First-principles data

An osmium interstitial (Os(i)) in Si (charge -1, spin 1/2, about D2d symmetry, nucleus: Si with 4 Si at 2.35 to 2.38 Å and 1 Os at 2.70 Å, 2.7 Å from the atom with the most spin, mean of 4 alike) was studied in r2SCAN on HSE06 geometries, where its integrated spin magnetization in the atom's Voronoi volume equals 0.008 electrons. Within r2SCAN on HSE06 geometries, B on C's site next to a vacancy of C in 4H-SiC [P63mc] (4H polytype, charge 0, spin 1/2, on the quasi-cubic site of C and the quasi-cubic site of C, about C1 symmetry, nucleus: Si with 3 C at 1.86 to 1.92 Å, 3.01 Å from the atom with the most spin) is found to have an integrated spin magnetization in the atom's Voronoi volume of 0.098 electrons.